DFT results

Task: estimate the DFT (LDA) result for RuGe (space group Pm3̄m, cubic).
Answer: cell volume per atom 13.2 Å³ per atom